Simulation summary

Compound  Space group  Case  Theory  Result
Fe3Zn  No. 221  -  DFT-PBEsol  lowest optical phonon at the zone centre (negative if imaginary) 204.1 cm⁻¹
WSO6  -  2D form  SevenNet-0 (machine-learned potential)  lowest optical phonon at the zone centre (negative if imaginary) -483.3 cm⁻¹
ScGa2Al3N6  P3m1  -  PET-OMAD-S (machine-learned potential)  lowest optical phonon at the zone centre (negative if imaginary) 70.10 cm⁻¹
GeSi7  No. 215  under biaxial strain of -2.4% in the (001) plane  PET-MAD-S 1.6 (machine-learned potential)  lowest optical phonon at the zone centre (negative if imaginary) 133.1 cm⁻¹
BaMgCd4Sb4  P2/m  -  PET-OMat-S (machine-learned potential)  lowest optical phonon at the zone centre (negative if imaginary) -59.41 cm⁻¹
Ga2TeSe  No. 160  -1.5% biaxial strain parallel to (0001), zero out-of-plane strain  MACE-MPA-0+D3(BJ) (machine-learned potential)  lowest optical phonon at the zone centre (negative if imaginary) 52.48 cm⁻¹
rock-salt NaBr  Fm-3m  +3% uniaxial strain along [001]  SevenNet-0 (machine-learned potential)  lowest optical phonon at the zone centre (negative if imaginary) 86.83 cm⁻¹
Al3InP4  No. 215  at the lattice parameters of Al3InAs4  DFT-PBE  lowest optical phonon at the zone centre (negative if imaginary) 103.9 cm⁻¹; mean electronic relative permittivity 9.448; long-wavelength refractive index (mean over directions) 3.074; birefringence (extraordinary less ordinary index) 0.000